Relaxed structures from a DFT study of interstitial H near the interface of SiO2 on Si(110)

They can include metastable forms and reference structures, such as a clean host or a free molecule. Learned potentials proposed many of the starting structures, and made any amorphous part.

A periodic cell (H7O73Si152, net moment 1 μB), relaxed in r2SCAN:
232
Lattice="10.8886 0 0 0 11.5491 0 -0.1241 0.8352 31.0585" pbc="T T T"
Si 1.488 0.294 0.624
Si 7.914 2.141 0.628
Si 1.516 4.079 0.556
Si 2.862 6.026 0.69
Si 7.951 6.057 0.654
Si 1.434 7.876 0.678
Si 2.717 9.849 0.717
Si 6.623 0.184 0.817
Si 2.893 2.176 0.776
Si 8.069 9.9 0.818
Si 6.657 4.111 0.853
Si 6.685 8.013 0.883
Si 9.49 2.176 2.433
Si 0.018 4.089 2.445
Si -0.002 0.273 2.496
Si 9.51 6.014 2.457
Si 10.872 7.933 2.551
Si 9.532 9.884 2.632
Si 4.062 6.014 2.705
Si 3.985 9.859 2.702
Si 5.344 0.219 2.753
Si 4.047 2.176 2.789
Si 5.389 4.091 2.788
Si 5.372 7.967 2.79
Si 1.285 0.257 4.507
Si 8.174 2.17 4.452
Si 1.281 4.099 4.479
Si 8.177 6.017 4.465
Si 1.288 7.938 4.53
Si 6.809 0.245 4.574
Si 2.629 2.178 4.62
Si 6.827 4.095 4.601
Si 2.642 6.018 4.563
Si 6.819 7.945 4.61
Si 2.625 9.871 4.586
Si 8.17 9.873 4.565
Si 9.493 2.176 6.418
Si 10.843 4.104 6.429
Si 9.492 6.03 6.429
Si 5.417 0.257 6.48
Si 10.847 0.254 6.457
Si 4.054 2.186 6.494
Si 5.425 4.104 6.494
Si 4.053 6.027 6.462
Si 10.848 7.946 6.473
Si 5.417 7.95 6.502
Si 4.05 9.882 6.473
Si 9.502 9.878 6.495
Si 1.342 0.263 8.373
Si 6.771 0.263 8.399
Si 2.696 2.189 8.408
Si 8.13 2.186 8.353
Si 1.335 4.114 8.351
Si 6.776 4.114 8.408
Si 2.7 6.034 8.388
Si 8.128 6.039 8.362
Si 1.344 7.962 8.386
Si 6.769 7.965 8.423
Si 2.703 9.886 8.408
Si 8.13 9.886 8.406
Si 4.06 2.198 10.324
Si 9.509 2.195 10.268
Si -0.03 4.123 10.275
Si 5.416 4.12 10.328
Si 4.065 6.05 10.309
Si 9.507 6.054 10.275
Si -0.015 7.971 10.316
Si 4.063 9.896 10.335
Si 9.516 9.895 10.306
Si -0.02 11.818 10.299
Si 5.417 11.819 10.323
Si 5.42 7.972 10.352
Si 2.688 2.206 12.233
Si 8.149 2.201 12.194
Si 1.337 4.142 12.197
Si 6.795 4.135 12.232
Si 2.705 6.059 12.226
Si 8.152 6.062 12.203
Si 1.343 7.985 12.249
Si 8.164 9.902 12.231
Si 1.339 11.826 12.23
Si 6.795 11.822 12.227
Si 6.792 7.994 12.27
Si 2.705 9.905 12.266
Si 4.084 2.202 14.124
Si 9.536 2.209 14.091
Si -0.017 4.141 14.118
Si 5.423 4.132 14.148
Si 4.097 6.088 14.127
Si 9.514 6.078 14.117
Si 5.43 11.839 14.146
Si -0.012 7.992 14.186
Si 5.426 8.014 14.207
Si 4.05 9.925 14.217
Si 9.512 9.91 14.164
Si -0.011 11.831 14.161
Si 1.472 4.128 15.946
Si 8.224 2.22 16.023
Si 6.807 4.119 16.046
Si 2.728 6.088 16.024
Si 8.09 6.08 15.988
Si 8.094 9.927 16.048
Si 2.78 2.184 16.066
Si 1.317 7.993 16.15
Si 1.332 11.868 16.103
Si 6.796 11.876 16.056
Si 6.719 8.014 16.187
Si 2.684 9.922 16.17
Si 0.171 4.21 17.832
Si 9.51 5.963 17.811
Si 9.639 2.347 17.922
Si 4.053 6 17.949
Si 4.137 2.207 18.004
Si 5.479 4.13 17.994
Si 10.7 7.984 18.002
Si 9.427 9.977 17.951
Si -0.044 11.841 18.035
Si 5.467 11.815 17.997
Si 5.294 7.96 18.145
Si 4.001 9.996 18.152
H 3.248 2.228 19.212
O 8.614 2.779 19.158
O 8.622 5.536 19.157
O 0.99 4.366 19.292
O 3.143 5.928 19.339
O 8.525 10.074 19.348
O 6.425 11.722 19.349
O 6.381 4.156 19.398
O 0.861 11.643 19.411
O 6.083 7.673 19.6
O 3.14 10.308 19.554
Si 7.968 4.159 19.705
Si 1.897 5.369 20.167
Si 7.429 10.838 20.241
Si 0.295 7.957 20.284
Si 1.772 10.686 20.341
O 1.071 6.601 20.802
O 1.065 9.303 20.783
H 9.87 7.956 20.958
Si 6.097 8.194 21.115
O 6.656 9.711 21.122
O 8.263 4.137 21.284
O 8.105 11.868 21.299
O 2.462 4.518 21.459
O 1.972 11.509 21.728
O 4.61 8.23 21.796
O 6.952 7.21 22.113
O 4.974 4.019 22.334
Si 3.409 3.67 22.379
O 3.153 2.106 22.472
Si 8.739 4.619 22.721
Si 7.713 0.828 22.77
O 6.597 2.005 22.756
O 9.181 6.18 22.809
Si 2.081 0.97 22.961
O 9.998 3.761 23.248
Si 6.115 3.41 23.344
Si 8.085 7.285 23.282
O 0.738 1.748 23.436
Si 4.434 8.358 23.395
O 9.038 1.319 23.53
O 8.401 8.877 23.457
O 7.386 4.359 23.623
O 7.034 11.192 23.6
O 3.168 9.26 23.797
Si 10.213 2.318 23.963
O 2.934 4.137 24.018
O 4.122 6.87 24.02
O 5.794 8.958 24.046
H 2.225 4.796 24.094
Si 7.217 9.726 24.209
O 2.672 11.77 24.267
O 0.757 10.098 24.632
H 0.293 9.262 24.707
O 5.288 3.257 24.756
O 7.813 6.848 24.842
Si 2.356 10.261 24.782
Si 3.949 3.804 25.425
O 10.126 2.551 25.569
Si 3.628 6.744 25.561
O 2.003 6.87 25.617
O 7.581 9.91 25.771
O 10.29 7.157 25.897
O 9.079 4.889 26.121
O 4.029 5.252 26.096
Si 8.801 6.484 26.082
H 6.746 0.713 26.329
O 3.196 2.699 26.269
O 2.836 10.028 26.313
O 4.358 7.883 26.394
Si 9.448 3.44 26.75
Si 0.797 7.01 26.716
Si 6.782 10.882 26.813
O 5.284 10.33 26.95
Si 4.06 9.32 27.103
O 8.103 2.801 27.39
O 8.134 7.046 27.432
O 1.344 1.289 27.558
Si 2.614 2.256 27.734
O 0.854 5.721 27.653
O 1.048 8.28 27.656
O 10.459 3.564 28.008
O 7.476 10.799 28.264
O 9.849 11.985 28.353
O 2.163 3.62 28.473
O 9.711 9.384 28.476
O 3.744 1.47 28.57
Si 0.774 4.443 28.625
O 3.857 8.92 28.65
O 7.348 4.953 28.663
Si 0.527 12.093 28.749
O 5.895 2.843 28.817
Si 7.422 3.355 28.766
Si 7.397 6.55 28.787
O 5.887 7.147 28.84
Si 0.385 9.151 28.843
O 1.126 10.592 28.884
Si 8.94 10.748 28.904
Si 4.792 2.038 29.68
Si 4.75 7.987 29.651
O 8.274 2.91 30.075
O 8.274 6.964 30.089
O 0.681 1.309 30.163
O 0.552 4.854 30.16
O 0.509 8.471 30.291
O 3.741 6.981 30.416
O 5.532 0.874 30.511
O 8.875 10.813 30.505
H 3.527 10.694 30.625
O 3.965 2.999 30.675
O 5.515 8.977 30.659
H 5.583 5.006 30.768

A periodic cell (H7O73Si152, charge -1), relaxed in r2SCAN:
232
Lattice="10.8886 0 0 0 11.5491 0 -0.1241 0.8352 31.0585" pbc="T T T"
Si 1.498 4.108 0.475
Si 1.513 0.312 0.589
Si 7.921 2.155 0.639
Si 7.945 6.108 0.612
Si 2.894 2.216 0.734
Si 2.788 6.072 0.679
Si 6.644 8.057 0.748
Si 2.718 9.863 0.724
Si 6.675 4.143 0.838
Si 1.353 7.951 0.766
Si 8.026 9.971 0.788
Si 6.593 0.237 0.912
Si 9.496 2.201 2.433
Si 0.009 4.122 2.398
Si 9.499 6.053 2.443
Si 0.007 0.297 2.469
Si 9.527 9.905 2.596
Si 4.024 6.079 2.689
Si 5.38 8.012 2.717
Si 10.87 7.959 2.66
Si 3.986 9.896 2.704
Si 5.295 0.288 2.809
Si 4.011 2.246 2.78
Si 5.37 4.153 2.758
Si 8.168 2.212 4.443
Si 8.173 6.05 4.449
Si 1.281 0.29 4.491
Si 1.265 4.147 4.453
Si 8.165 9.914 4.534
Si 6.802 0.288 4.587
Si 2.609 2.227 4.612
Si 6.808 4.137 4.58
Si 2.647 6.055 4.574
Si 1.294 7.973 4.602
Si 6.814 7.981 4.56
Si 2.628 9.908 4.59
Si 10.844 0.287 6.442
Si 9.488 2.211 6.41
Si 10.838 4.143 6.414
Si 9.48 6.062 6.425
Si 5.417 0.291 6.488
Si 4.043 2.215 6.484
Si 5.426 4.13 6.486
Si 4.056 6.051 6.465
Si 5.422 7.981 6.468
Si 10.837 7.98 6.512
Si 4.053 9.91 6.472
Si 9.49 9.911 6.477
Si 1.332 4.136 8.344
Si 1.338 0.283 8.367
Si 6.769 0.287 8.408
Si 2.696 2.212 8.402
Si 8.136 2.209 8.352
Si 6.773 4.13 8.408
Si 2.704 6.056 8.39
Si 8.125 6.06 8.358
Si 1.342 7.981 8.41
Si 6.765 7.984 8.405
Si 2.704 9.908 8.406
Si 8.127 9.909 8.394
Si -0.019 0.279 10.297
Si 5.417 0.284 10.33
Si 4.053 2.208 10.326
Si 9.508 2.205 10.271
Si -0.025 4.137 10.274
Si 5.419 4.132 10.332
Si 4.061 6.058 10.317
Si 9.502 6.062 10.274
Si -0.015 7.981 10.331
Si 5.421 7.985 10.342
Si 4.058 9.907 10.341
Si 9.51 9.903 10.304
Si 2.685 2.206 12.236
Si 8.152 2.203 12.2
Si 1.336 4.14 12.205
Si 6.795 4.133 12.241
Si 2.706 6.06 12.236
Si 8.154 6.062 12.205
Si 8.167 9.904 12.233
Si 1.335 11.822 12.235
Si 6.796 11.819 12.234
Si 1.342 7.983 12.267
Si 6.792 7.991 12.269
Si 2.706 9.906 12.276
Si 4.083 2.19 14.125
Si 9.533 2.199 14.102
Si -0.012 4.131 14.132
Si 4.096 6.073 14.14
Si 9.511 6.066 14.123
Si 5.431 11.827 14.148
Si 5.426 4.118 14.159
Si -0.006 7.981 14.203
Si 5.432 7.999 14.209
Si 4.051 9.908 14.226
Si 9.511 9.896 14.17
Si -0.009 11.822 14.17
Si 8.226 2.203 16.034
Si 1.479 4.114 15.963
Si 2.743 6.072 16.045
Si 8.088 6.052 15.989
Si 2.795 2.175 16.071
Si 6.796 4.097 16.071
Si 8.093 9.908 16.052
Si 1.353 11.858 16.106
Si 6.798 11.857 16.057
Si 1.322 7.97 16.166
Si 6.719 7.99 16.194
Si 2.694 9.903 16.187
Si 9.523 5.933 17.805
Si 9.655 2.328 17.935
Si 0.202 4.187 17.872
Si 9.458 9.965 17.937
Si 4.139 2.186 18.022
Si 5.474 4.116 18.039
Si 4.051 5.995 17.997
Si 10.699 7.952 18.005
Si -0.013 11.822 18.041
Si 5.481 11.803 18.007
Si 5.316 7.949 18.179
Si 4.014 9.98 18.179
O 8.602 2.767 19.127
O 8.597 5.52 19.111
H 3.223 2.183 19.2
O 1.04 4.311 19.298
O 3.096 5.955 19.33
O 8.599 10.132 19.332
O 6.48 11.728 19.309
O 6.392 4.134 19.415
O 0.879 11.59 19.404
O 6.161 7.704 19.582
O 3.149 10.296 19.554
Si 7.982 4.147 19.725
Si 1.927 5.308 20.239
Si 7.5 10.889 20.244
Si 0.283 7.889 20.297
Si 1.778 10.637 20.372
O 1.083 9.227 20.726
O 1.015 6.522 20.788
H 9.839 7.933 20.923
Si 6.178 8.225 21.12
O 6.76 9.735 21.083
O 8.366 4.142 21.262
O 8.158 11.954 21.259
O 2.548 4.5 21.469
O 4.703 8.309 21.757
O 1.923 11.398 21.769
O 7.057 7.234 22.069
O 3.118 2.035 22.165
O 4.996 3.935 22.351
Si 3.408 3.599 22.488
Si 8.788 4.619 22.734
Si 7.781 0.86 22.774
O 6.696 2.043 22.803
O 9.244 6.179 22.801
Si 2.148 0.972 22.915
O 10.023 3.727 23.241
Si 8.153 7.289 23.285
O 0.79 1.705 23.42
Si 6.134 3.432 23.408
Si 4.506 8.336 23.388
O 9.126 1.27 23.538
O 8.488 8.877 23.463
O 7.093 11.173 23.504
O 7.416 4.41 23.582
O 3.29 9.335 23.73
O 4.13 6.855 23.842
Si 10.289 2.298 23.961
O 2.978 3.749 24.032
O 5.896 8.946 24.014
Si 7.291 9.742 24.186
O 2.821 11.834 24.216
H 2.167 5.907 24.572
O 7.859 6.845 24.831
O 0.965 10.148 24.793
Si 2.579 10.325 24.793
O 5.419 3.3 24.856
H 0.625 9.254 24.886
Si 3.283 6.596 25.3
Si 3.924 3.756 25.357
O 10.168 2.531 25.568
O 7.649 10.032 25.737
O 3.899 5.201 26.043
O 10.277 7.15 25.985
O 2.018 7.568 26.049
O 9.061 4.858 26.138
Si 8.808 6.459 26.086
O 4.384 7.672 26.104
H 6.019 11.958 26.168
O 3.383 2.594 26.347
O 3.237 10.132 26.265
Si 9.482 3.416 26.739
Si 6.639 10.78 26.784
Si 0.759 7.067 26.87
Si 4.157 8.981 26.976
O 5.578 9.698 27.275
O 8.15 2.751 27.405
O 8.087 7.007 27.426
O 1.015 5.584 27.455
O 1.456 1.176 27.556
Si 2.71 2.18 27.729
O 10.485 3.545 28.009
O 7.434 11.251 28.116
O 0.589 7.962 28.196
O 9.894 12.1 28.303
O 2.189 3.499 28.524
Si 0.855 4.41 28.527
O 3.721 8.583 28.514
O 9.43 9.536 28.609
O 3.77 1.396 28.679
O 7.447 4.892 28.744
Si 0.565 12.049 28.713
Si 7.478 3.295 28.774
Si 7.406 6.491 28.781
O 5.949 2.799 28.878
O 5.874 6.985 28.913
O 0.985 10.493 28.904
Si 8.822 11.02 28.854
Si 0.053 9.165 29.061
Si 4.705 7.884 29.582
Si 4.821 2.025 29.719
O 0.715 1.26 30.145
O 8.303 2.845 30.117
O 0.613 4.918 30.058
O 8.296 6.965 30.075
O 3.76 6.943 30.512
O 5.468 8.968 30.536
O 8.707 11.174 30.461
O 5.516 0.878 30.622
O 0.094 8.749 30.627
H 3.514 10.64 30.623
O 4.022 3.032 30.712
H 5.596 5.013 30.765

A periodic cell (H7O73Si152, charge -1), relaxed in r2SCAN:
232
Lattice="10.8886 0 0 0 11.5491 0 -0.1241 0.8352 31.0585" pbc="T T T"
Si 1.52 4.089 0.541
Si 1.525 0.31 0.601
Si 7.938 2.162 0.644
Si 7.961 6.07 0.629
Si 2.867 6.041 0.67
Si 1.444 7.894 0.66
Si 2.74 9.859 0.702
Si 2.92 2.204 0.794
Si 6.695 8.032 0.835
Si 8.098 9.913 0.803
Si 6.672 0.2 0.904
Si 6.674 4.128 0.863
Si 9.523 2.197 2.436
Si 0.043 4.114 2.445
Si 9.528 6.037 2.44
Si 0.036 0.294 2.485
Si 0.012 7.948 2.546
Si 9.568 9.899 2.615
Si 4.077 6.038 2.688
Si 4.007 9.877 2.692
Si 5.356 0.245 2.802
Si 4.054 2.2 2.818
Si 5.4 4.114 2.791
Si 5.398 7.988 2.761
Si 8.198 2.192 4.448
Si 8.2 6.038 4.449
Si 1.305 0.275 4.505
Si 1.3 4.126 4.479
Si 2.668 6.041 4.55
Si 1.311 7.958 4.527
Si 8.197 9.895 4.548
Si 6.834 0.266 4.598
Si 2.642 2.201 4.639
Si 6.847 4.117 4.596
Si 6.841 7.967 4.587
Si 2.649 9.891 4.577
Si 9.511 2.192 6.414
Si 10.859 4.125 6.423
Si 4.074 6.04 6.445
Si 9.505 6.048 6.422
Si -0.023 0.27 6.451
Si 5.437 0.272 6.491
Si 4.071 2.2 6.503
Si 5.447 4.12 6.488
Si -0.023 7.965 6.466
Si 5.44 7.968 6.481
Si 4.067 9.894 6.467
Si 9.517 9.892 6.485
Si 8.146 2.195 8.347
Si 1.348 4.122 8.346
Si 1.356 0.271 8.372
Si 6.784 0.27 8.409
Si 2.712 2.199 8.411
Si 6.789 4.12 8.409
Si 2.717 6.044 8.364
Si 8.142 6.05 8.353
Si 1.356 7.967 8.382
Si 6.781 7.973 8.413
Si 2.717 9.893 8.399
Si 8.145 9.895 8.397
Si 4.066 2.197 10.332
Si 9.515 2.193 10.264
Si -0.019 4.125 10.266
Si 5.429 4.122 10.328
Si 4.072 6.049 10.284
Si 9.511 6.053 10.271
Si -0.006 7.972 10.31
Si 5.43 7.976 10.341
Si 4.064 9.895 10.337
Si 9.521 9.894 10.306
Si -0.01 11.819 10.296
Si 5.425 11.819 10.326
Si 2.691 2.198 12.237
Si 8.152 2.191 12.187
Si 1.339 4.131 12.19
Si 6.8 4.123 12.239
Si 2.706 6.054 12.185
Si 8.155 6.054 12.198
Si 8.173 9.898 12.233
Si 1.337 11.818 12.236
Si 6.798 11.808 12.23
Si 1.341 7.975 12.252
Si 6.799 7.987 12.265
Si 2.703 9.899 12.267
Si 4.081 2.181 14.13
Si 9.523 2.196 14.091
Si -0.018 4.124 14.108
Si 4.105 6.07 14.063
Si 9.505 6.059 14.118
Si 5.429 11.817 14.144
Si 5.425 4.111 14.154
Si -0.012 7.975 14.194
Si 5.43 8.001 14.195
Si 4.042 9.903 14.218
Si 9.514 9.894 14.172
Si -0.013 11.821 14.169
Si 1.473 4.107 15.926
Si 2.736 6.066 15.929
Si 8.204 2.208 16.018
Si 8.07 6.054 15.98
Si 6.798 11.853 16.05
Si 2.784 2.165 16.073
Si 6.763 4.104 16.091
Si 8.107 9.908 16.065
Si 1.335 11.848 16.112
Si 1.308 7.957 16.159
Si 6.727 8.002 16.174
Si 2.674 9.893 16.173
Si 0.168 4.194 17.815
Si 9.503 5.942 17.793
Si 9.639 2.321 17.91
Si 4.027 6.038 17.865
Si 4.109 2.183 18.04
Si 10.718 7.936 18.047
Si 9.443 9.942 17.985
Si 5.464 11.809 17.986
Si 5.418 4.13 18.071
Si 5.308 7.956 18.131
Si -0.035 11.806 18.055
Si 4.004 9.986 18.155
O 2.863 6.189 18.999
O 8.567 2.762 19.087
O 8.581 5.515 19.099
H 3.186 2.136 19.208
O 0.986 4.338 19.23
O 6.448 11.7 19.299
O 6.368 4.151 19.423
O 8.564 10.106 19.378
O 0.863 11.559 19.41
O 3.163 10.309 19.544
O 6.076 7.657 19.576
Si 7.963 4.14 19.705
Si 2.013 5.306 20.072
Si 0.387 7.839 20.339
Si 7.432 10.854 20.26
Si 1.799 10.645 20.382
O 1.126 6.469 20.816
O 1.153 9.21 20.761
O 3.001 4.41 20.908
H 9.953 7.878 20.992
Si 6.097 8.174 21.108
O 6.651 9.695 21.074
O 8.374 4.105 21.237
O 8.037 11.915 21.316
O 4.62 8.22 21.781
O 1.969 11.453 21.751
O 6.978 7.196 22.069
O 2.759 2.292 22.211
Si 3.099 3.9 22.58
O 4.786 4.092 22.604
O 6.477 2.052 22.733
Si 8.723 4.587 22.722
Si 7.573 0.877 22.79
O 9.181 6.154 22.796
Si 2.016 1.065 22.907
H 2.095 4.958 22.883
O 9.94 3.706 23.292
Si 8.09 7.262 23.266
O 0.546 1.528 23.434
Si 5.999 3.451 23.428
Si 4.426 8.335 23.389
O 8.389 8.866 23.422
O 7.333 4.391 23.529
O 6.912 11.162 23.53
O 8.859 1.333 23.629
O 3.219 9.329 23.739
Si 10.13 2.254 23.99
O 4.079 6.869 23.992
O 5.812 8.889 24.046
Si 7.2 9.722 24.163
O 2.7 11.863 24.202
O 2.972 3.515 24.305
H 0.449 9.235 24.543
O 0.815 10.119 24.611
Si 2.416 10.349 24.712
O 7.829 6.842 24.835
O 5.526 3.24 24.976
Si 4.025 3.643 25.466
Si 3.601 6.626 25.522
O 10.095 2.486 25.607
O 1.99 6.869 25.639
O 7.612 9.963 25.712
O 10.281 7.111 25.938
O 9.039 4.846 26.141
O 4.042 5.179 26.068
Si 8.797 6.442 26.07
H 6.62 0.709 26.285
O 2.903 10.071 26.251
O 4.315 7.804 26.373
O 3.616 2.616 26.645
Si 0.808 6.986 26.721
Si 9.441 3.404 26.758
Si 6.771 10.885 26.76
Si 4.06 9.255 27.035
O 5.347 10.197 26.974
O 8.109 2.762 27.437
O 8.114 6.997 27.427
O 1.412 1.305 27.593
O 0.873 5.739 27.727
O 1.027 8.28 27.661
Si 2.701 2.239 27.877
O 10.457 3.562 28.019
O 7.5 10.874 28.208
O 9.887 12.011 28.335
O 9.699 9.408 28.498
O 2.156 3.596 28.594
Si 0.773 4.43 28.641
O 3.833 8.899 28.613
O 7.288 4.913 28.712
Si 0.562 12.103 28.74
Si 7.408 3.315 28.782
Si 7.381 6.512 28.77
Si 0.378 9.159 28.831
O 3.635 1.383 28.9
O 5.905 2.74 28.891
O 5.888 7.137 28.855
O 1.131 10.593 28.909
Si 8.946 10.796 28.866
Si 4.742 8 29.609
Si 4.808 2.005 29.807
O 8.281 2.91 30.106
O 8.274 6.931 30.076
O 0.666 1.299 30.183
O 0.515 4.84 30.193
O 0.493 8.492 30.302
O 3.755 6.997 30.422
O 8.853 10.885 30.477
O 5.511 8.992 30.632
H 3.558 10.676 30.622
O 5.544 0.845 30.652
O 4.088 3.056 30.811
H 5.598 5.035 30.787

A periodic cell (H7O73Si152, charge -1), relaxed in r2SCAN:
232
Lattice="10.8886 0 0 0 11.5491 0 -0.1241 0.8352 31.0585" pbc="T T T"
Si 1.436 4.114 0.491
Si 1.434 0.341 0.605
Si 2.799 6.07 0.645
Si 7.895 6.158 0.646
Si 7.862 2.223 0.667
Si 1.386 7.93 0.664
Si 2.671 9.903 0.707
Si 6.58 0.26 0.837
Si 2.814 2.231 0.801
Si 8.018 9.971 0.789
Si 6.614 4.2 0.864
Si 6.612 8.099 0.864
Si 9.455 2.237 2.45
Si 10.866 4.155 2.423
Si 10.843 0.325 2.49
Si 9.465 6.079 2.451
Si 10.835 7.992 2.546
Si 9.486 9.938 2.613
Si 4.01 6.064 2.676
Si 3.942 9.915 2.694
Si 5.301 0.277 2.768
Si 4.005 2.236 2.799
Si 5.35 4.155 2.797
Si 5.322 8.022 2.784
Si 1.252 0.305 4.5
Si 8.146 2.219 4.463
Si 1.248 4.151 4.463
Si 2.614 6.067 4.549
Si 8.149 6.065 4.462
Si 1.258 7.988 4.525
Si 6.779 0.292 4.578
Si 2.597 2.229 4.627
Si 6.795 4.144 4.605
Si 6.784 7.989 4.598
Si 2.595 9.922 4.582
Si 8.139 9.918 4.555
Si 9.471 2.21 6.424
Si 10.823 4.139 6.423
Si 9.468 6.063 6.427
Si 5.397 0.289 6.484
Si 10.826 0.288 6.454
Si 4.028 2.216 6.498
Si 5.404 4.136 6.499
Si 4.028 6.056 6.452
Si 5.396 7.982 6.495
Si 10.828 7.981 6.471
Si 4.027 9.911 6.465
Si 9.476 9.909 6.485
Si 1.326 0.276 8.374
Si 6.757 0.277 8.404
Si 2.684 2.204 8.415
Si 8.12 2.203 8.362
Si 1.319 4.127 8.351
Si 6.759 4.127 8.416
Si 2.689 6.049 8.384
Si 8.117 6.054 8.364
Si 1.328 7.973 8.386
Si 6.754 7.976 8.419
Si 2.69 9.9 8.401
Si 8.117 9.9 8.403
Si 4.051 2.192 10.334
Si 9.498 2.191 10.28
Si -0.032 4.121 10.282
Si 5.413 4.118 10.342
Si 4.053 6.043 10.311
Si 9.496 6.046 10.279
Si -0.021 7.966 10.32
Si 4.053 9.89 10.33
Si 9.504 9.888 10.311
Si -0.027 11.815 10.304
Si 5.413 11.816 10.331
Si 5.416 7.968 10.353
Si 2.69 2.182 12.246
Si 8.149 2.181 12.213
Si 1.338 4.114 12.208
Si 2.706 6.037 12.233
Si 8.153 6.037 12.213
Si 8.166 9.881 12.243
Si 1.337 11.802 12.237
Si 6.795 11.797 12.238
Si 6.792 4.11 12.252
Si 1.341 7.96 12.259
Si 6.794 7.967 12.275
Si 2.706 9.883 12.259
Si 4.086 2.159 14.141
Si 9.534 2.17 14.116
Si -0.005 4.096 14.136
Si 4.101 6.042 14.135
Si 9.522 6.029 14.125
Si 5.433 4.087 14.178
Si -0.003 7.949 14.202
Si 5.441 7.966 14.214
Si 4.06 9.877 14.197
Si 9.52 9.869 14.176
Si -0.004 11.796 14.172
Si 5.44 11.8 14.159
Si 1.48 4.077 15.971
Si 2.746 6.033 16.034
Si 8.12 6.005 16.002
Si 2.797 2.137 16.089
Si 8.245 2.167 16.065
Si 6.81 4.059 16.091
Si 2.695 9.863 16.132
Si 8.117 9.877 16.065
Si 1.347 11.818 16.112
Si 6.813 11.823 16.072
Si 1.323 7.933 16.167
Si 6.765 7.944 16.18
Si 9.54 5.9 17.839
Si 0.22 4.157 17.893
Si 4.149 2.137 18.039
Si 9.676 2.294 17.982
Si 4.077 5.952 17.968
Si 10.72 7.924 18.037
Si 9.447 9.923 17.982
Si 5.484 11.748 18.016
Si 5.494 4.067 18.067
Si 5.362 7.885 18.134
Si 4.056 9.884 18.073
Si -0.006 11.772 18.067
O 8.613 5.489 19.142
H 3.235 2.132 19.218
O 8.625 2.741 19.17
O 1.088 4.299 19.299
O 3.105 5.992 19.288
O 6.452 11.663 19.338
O 6.415 4.101 19.439
O 3.138 10.046 19.423
O 8.548 10.053 19.355
O 0.952 11.519 19.375
O 6.129 7.654 19.587
Si 8.004 4.119 19.779
Si 1.983 5.299 20.223
Si 0.323 7.861 20.333
Si 1.869 10.546 20.305
Si 7.47 10.83 20.287
O 1.077 6.499 20.821
O 1.085 9.216 20.789
H 9.875 7.872 20.952
Si 6.146 8.157 21.127
O 6.699 9.677 21.117
O 8.379 4.132 21.316
O 8.147 11.878 21.29
O 2.691 4.49 21.404
O 2.319 11.353 21.592
O 4.657 8.2 21.779
O 7.023 7.165 22.076
O 3.28 2.052 22.288
O 5.117 3.931 22.377
Si 3.516 3.63 22.483
Si 2.125 0.975 22.711
O 0.681 1.629 22.711
Si 7.925 0.816 22.837
Si 8.875 4.55 22.798
O 6.82 2.002 22.886
O 9.257 6.147 22.855
O 10.129 3.702 23.265
Si 8.13 7.228 23.283
Si 6.235 3.39 23.444
Si 4.463 8.372 23.384
O 8.462 8.82 23.436
O 9.31 1.157 23.505
O 7.164 11.15 23.574
O 7.492 4.383 23.658
O 3.246 9.35 23.736
Si 10.506 2.233 23.992
O 3.047 4.012 23.995
O 4.087 6.911 23.999
O 5.854 8.941 24.003
O 2.546 11.835 24.145
Si 7.29 9.69 24.184
O 0.767 10.008 24.539
H 0.406 9.12 24.573
Si 2.346 10.324 24.676
O 7.779 6.863 24.844
H 0.81 2.265 24.874
O 5.433 3.285 24.869
Si 3.958 3.796 25.321
O 9.58 2.523 25.483
Si 3.565 6.709 25.522
O 1.951 6.922 25.633
O 7.607 9.868 25.765
O 10.23 7.212 25.928
O 4 5.247 26.064
Si 8.744 6.537 26.107
O 2.83 10.104 26.228
H 6.733 12.241 26.236
O 3.31 2.696 26.304
O 8.972 4.966 26.262
O 4.28 7.873 26.379
Si 9.279 3.434 26.713
Si 0.751 7.038 26.711
Si 6.777 10.872 26.743
O 5.29 10.296 26.904
Si 4.017 9.339 27.017
O 8.058 7.155 27.44
O 7.962 2.876 27.499
O 1.355 1.309 27.553
Si 2.619 2.303 27.692
O 0.763 5.774 27.691
O 1.011 8.311 27.673
O 10.401 3.529 27.927
O 7.443 10.851 28.225
O 9.828 12.038 28.347
O 2.104 3.647 28.447
O 9.67 9.437 28.489
O 3.691 1.526 28.641
Si 0.686 4.427 28.554
O 3.805 9.007 28.602
Si 0.51 12.143 28.722
Si 7.355 3.469 28.846
O 7.319 5.069 28.807
Si 7.358 6.666 28.797
Si 0.346 9.197 28.829
O 5.845 7.245 28.875
O 1.088 10.635 28.913
Si 8.9 10.811 28.869
O 5.823 2.994 28.966
Si 4.677 8.088 29.613
Si 4.722 2.117 29.725
O 8.237 2.998 30.144
O 0.467 4.813 30.128
O 8.233 7.115 30.107
O 0.638 1.351 30.16
O 0.449 8.529 30.302
O 3.673 7.071 30.391
O 8.807 10.89 30.483
O 5.467 0.948 30.564
H 3.485 10.755 30.622
O 3.904 3.066 30.746
O 5.413 9.062 30.676
H 5.503 5.081 30.815
